DFT results

We ran DFT (PBEsol) on LiAgB2H8 in P3m1 and found that its CBM effective mass is 0.67 m_0.